{"formula": "Si-O acid hydrolysis step in wet etching of Al silicate with aqueous H3O⁺ (cluster model Si(OH)3-OAl(OH)2(H2O))", "case": "plus 3 explicit H2O, etchant conc. 1 M, proceeding associatively", "xc": "PBE0-D3(BJ)/SMD//B3LYP-D4", "remark": "this method missed its lab check; the change with temperature is unreliable; the metal has fewer neighbors than in many solids, so may react far more easily than its film; the metal may hold too few waters; forms with a further bridge, which can be much lower, were left out", "base-10 logarithm of the per-bond Eyring rate in s⁻¹ at 80 °C and an etchant concentration of 1 mol L⁻¹": 0.6, "base-10 logarithm of the per-bond Eyring rate in s⁻¹ at 160 °C and an etchant concentration of 1 mol L⁻¹": 1.9}
{"formula": "the gas-phase dissociative electron attachment e⁻ + Ti(OiPr)2 → Ti(OiPr)⁻ + OiPr", "xc": "B2GP-PLYP-D3(BJ)//ωB97X-D3(BJ)", "remark": "not checked against measurements", "0 K thermochemical limit for the reaction [eV]": 4.50}
{"formula": "reaction Ru(tmm)(CO)3* + O* → Ru(CH2C(CH)CH2)(CO)3* + OH* on Ru(0001) precovered with 5.0 O per nm²", "case": "1.59 nm² cell, tmm: trimethylenemethane", "xc": "harmonic transition-state theory on rev-vdW-DF2", "remark": "this method missed its lab check on clean surfaces' barriers; may be too fast, as any rise to the separated fragments isn't counted", "log10 k_fwd (s⁻¹ per site, unit coverages) at 200 °C": -1.3, "log10 k_fwd (s⁻¹ per site, unit coverages) at 300 °C": 1.2, "log10 k_fwd (s⁻¹ per site, unit coverages) at 400 °C": 2.9}
{"formula": "acetylacetone (enol) adsorbed on fluorinated anatase TiO2(101), with 5.2 terminal F and 5.2 bridging F per nm²", "case": "0.86 intact molecules per nm²", "xc": "r2SCAN+rVV10", "remark": "not checked against measurements; a bond of the surface opens", "adsorption energy (negative if bound) [eV]": -0.79}
{"formula": "the gas-phase reaction BiBr3 + H2O → BiBr2(OH) + HBr", "xc": "transition-state theory on r2SCAN-D4//ωB97M-V", "remark": "not checked against measurements; the saddle lies below the separated products; the barrier from the reactants' complex may be much higher", "decadic logarithm of the rate per molecule (s⁻¹) at T = 200 °C with 100 Pa of the co-reactant": -1.9, "decadic logarithm of the rate per molecule (s⁻¹) at T = 300 °C with 100 Pa of the co-reactant": -1.0, "decadic logarithm of the rate per molecule (s⁻¹) at T = 400 °C with 100 Pa of the co-reactant": -0.4}
{"formula": "B2H6 adsorbed on bare bixbyite Y2O3(111)", "case": "coverage 0.52 per nm², intact", "xc": "r2SCAN+rVV10", "remark": "at best metastable, as a reacted form is lower in r2SCAN+rVV10", "surface preparation energy (distortion to the adsorption geometry) [eV]": 0.03, "adsorbate distortion energy [eV]": 0.04, "interaction energy (E_int) of the distorted fragments, adsorbate and surface [eV]": -0.74, "nonlocal vdW term of the adsorption energy [eV]": -0.21}
{"formula": "monoclinic HfO2", "sg": "P21/c", "case": "F on O's site next to Si on Hf's site, charge -1, on the O site with 4 Hf at 2.14 to 2.25 Å", "xc": "DFT-r2SCAN", "remark": "such values missed their lab check", "initial-state O 1s core-level binding energy shift relative to the pristine crystal for an atom 3.2 Å from the defect center [eV]": -0.84, "initial-state O 1s core-level binding energy shift relative to the pristine crystal for an atom 3.4 Å from the defect center [eV]": -0.20, "initial-state O 1s core-level binding energy shift relative to the pristine crystal for an atom 3.5 Å from the defect center [eV]": -0.21, "initial-state O 1s core-level binding energy shift relative to the pristine crystal for an atom 3.7 Å from the defect center [eV]": -0.21, "initial-state O 1s core-level binding energy shift relative to the pristine crystal for an atom 5.2 Å from the defect center [eV]": -0.33, "initial-state O 1s core-level binding energy shift relative to the pristine crystal for an atom 5.4 Å from the defect center [eV]": -0.32}
{"formula": "rock salt Al0.67Sc0.33N with In on 4.17% of the cation sites", "case": "stress-free, one quasi-random Al30Sc16In2N48 cell", "xc": "r2SCAN+rVV10", "average effective coordination number of N": 5.8, "mean bond length at N sites [Å]": 2.107}
{"formula": "the gas-phase reaction Ag(OMe) → AgH + HCHO", "xc": "transition-state theory on r2SCAN-D4//PBE0-D3(BJ)", "remark": "not checked against measurements", "base-10 logarithm of the high-pressure limiting rate constant (in s⁻¹) at 200 °C": 0.8, "base-10 logarithm of the high-pressure limiting rate constant (in s⁻¹) at 300 °C": 3.0, "base-10 logarithm of the high-pressure limiting rate constant (in s⁻¹) at 400 °C": 4.6}
{"formula": "the reaction TaH3(Cp)* → TaH2(Cp)* + H* on N-terminated ε-TaN(10-11)", "xc": "rev-vdW-DF2", "remark": "this method missed its lab check", "transition-state energy relative to the adsorbed reactant [eV]": 0.59}
{"formula": "low-density amorphous InGaZnO4 (5.53 g/cm³)", "case": "O atom (bonded to 1 Ga and 3 Zn at 1.88 to 2.07 Å), quenched, defect-free, sample ID 4", "xc": "DFT-r2SCAN", "remark": "such values missed their lab check; a learned potential made the glass", "electric quadrupole coupling constant C_Q of the O-17 nucleus [MHz]": -2.60, "η (EFG)": 0.74}
{"formula": "rutile TiO2 with 2 Al_Ti and 1 V_O per 8-f.u. cell", "case": "lowest-energy configuration found, (100) film under -2% biaxial strain, space group P1, ideal rutile axes", "xc": "DFT (LDA)", "remark": "not checked against measurements; undoped rutile TiO2 comes out much too soft; includes local shifts around the defects", "mean polar off-centring of titanium along the a axis [Å]": 0.030, "average polar shift of Ti in the b direction [Å]": 0.025, "avg. Ti polar shift ∥ c [Å]": 0.035, "P_ion (formal charges) [μC cm⁻²]": 9.9}
{"formula": "φ-In2Ag", "xc": "RPBE", "cell length a [Å]": 7.107, "unit cell dimension c [Å]": 5.8153, "lab value": "a = 6.87, c = 5.6 Å (γ, CuAl2 type (C16))"}
{"formula": "gaseous cyclohexene", "xc": "PBE0-D3(BJ)//ωB97X-D3(BJ)", "VIE [eV]": 8.89, "first adiabatic ionization energy [eV]": 8.52}
{"formula": "NMe3 adsorbed on amorphous SiO2 with 2.1 OSiMe3 and 2.1 OH per nm²", "case": "0.69 intact molecules per nm²", "xc": "r2SCAN+rVV10", "remark": "not checked against measurements; one small patch, and a learned potential made the glass; the surface is metastable, as it has a lower form", "adsorption energy (negative if bound) [eV]": -0.43}
{"formula": "Mo(110) surface carrying 10.7 adsorbed bromine atoms per nm², with no termination before adsorption", "case": "surface area of 0.84 nm² per cell", "xc": "r2SCAN+rVV10", "remark": "from a provisional projection", "average Br–Mo ICOHP of added Br bonded to 3 Mo [eV]": -2.24, "mean ICOBI per Br–Mo bond, added Br with 3 Mo neighbours": 0.35}
{"formula": "w-aluminum nitride", "case": "Al on the N site (Al_N), defect charge of +2", "xc": "DFT-r2SCAN", "remark": "leaves out electrons in basins with no nucleus", "net atomic charge from Bader analysis for one Al atom 2.6 Å from the center of the defect [e]": 2.35, "avg. Bader charge (2 N sites, 3.1 Å from defect center) [e]": -2.38, "net atomic charge from Bader analysis for one Al atom 3.2 Å from the center of the defect [e]": 2.39, "net atomic charge from Bader analysis for one N atom 3.2 Å from the center of the defect [e]": -2.40, "net atomic charge from Bader analysis for one N atom 3.3 Å from the center of the defect [e]": -2.38, "avg. Bader charge (2 Al sites, 3.4 Å from defect center) [e]": 2.40}
{"formula": "4H-silicon carbide", "sg": "P63mc, hexagonal", "case": "P-on-C substitution (P_C), 4H structure, net charge +1, C3v-symmetric geometry", "xc": "PBEsol at r2SCAN's lattice", "average distance between the defect P atom and 4 neighboring Si atoms [Å]": 2.150}
{"formula": "AlTi2N", "sg": "P63/mmc, hexagonal", "case": "H_i migration", "xc": "r2SCAN+rVV10 on rescaled r2SCAN geometries", "remark": "not checked against measurements", "migration energy for three-dimensional diffusion excluding zero-point energy [eV]": 3.01, "ZPE-corrected 3D migration barrier (ZPE from r2SCAN) [eV]": 3.09}
{"formula": "gas-phase reaction WF6 + cyclo[NHSiH2NHSiH2] → W(cyclo[NSiH2NHSiH2])F5 + HF", "case": "second reactant: a molecular model of a silazane ring of two Si; surface modeled: silicon nitride", "xc": "transition-state theory with Eckart tunneling on PW6B95-D3(BJ)//ωB97X-D3(BJ)", "remark": "not checked against measurements; a structure keeps a stray imaginary mode", "log10 of the high-pressure-limit rate constant (cm³ molecule⁻¹ s⁻¹) at 100 °C": -26.3, "log10 of the high-pressure-limit rate constant (cm³ molecule⁻¹ s⁻¹) at 200 °C": -23.8, "log10 of the high-pressure-limit rate constant (cm³ molecule⁻¹ s⁻¹) at 300 °C": -22.2, "log10 of the high-pressure-limit rate constant (cm³ molecule⁻¹ s⁻¹) at 400 °C": -21.1}
{"formula": "partially F-substituted Si(100)-(2×1):Cl (one Cl per dimer atom, 6.8 Cl nm⁻² exchanged for F)", "case": "removal of one surface atom as SiF2(g), surface area of 1.18 nm² per cell", "xc": "HSE06//r2SCAN+rVV10", "remark": "not checked against measurements; an upper bound", "removal energy at the easiest site found, with any ligands taken from the surface [eV]": 4.66}
{"formula": "rhodium", "sg": "Fm-3m, cubic", "case": "self-supporting film (orientation (110), thickness 1.35 nm), 10 atomic layers thick, [1-10] transport direction, T = 300 K", "xc": "RPBE on rescaled r2SCAN geometries", "remark": "not checked against measurements; functionals differ widely on its moments", "width-normalized ballistic conductance at ΔEF = -0.2 eV [G₀/nm]": 29.6, "width-normalized ballistic conductance at ΔEF = -0.1 eV [G₀/nm]": 30.2, "width-normalized ballistic conductance at ΔEF = +0.1 eV [G₀/nm]": 28.6, "width-normalized ballistic conductance at ΔEF = +0.2 eV [G₀/nm]": 30.9}
{"formula": "Pbcn-phase HfO2 with Ti substituting 18.8% of the cations", "case": "stress-free, Hf26Ti6O64 SQS supercell, one configuration", "xc": "DFT-r2SCAN", "remark": "not checked against measurements", "relative energy (polar Pca2_1 phase = 0) [meV per formula unit]": -32.4}
{"formula": "amorphous indium gallium oxide (2:1 In:Ga) with one O replaced by N", "case": "for EF at the conduction band minimum and ½N2 and ½O2 reservoirs, at the oxygen site formerly bound to gallium at 1.85 and 1.87 Å and indium at 2.30 Å", "xc": "DFT-HSE06", "remark": "a learned potential made the glass; not checked against measurements, and a related check on crystals missed; one site in one model; may include the glass's own relaxation", "E_form, charge state +1 [eV]": 5.14, "E_form, charge state -1 [eV]": 4.19}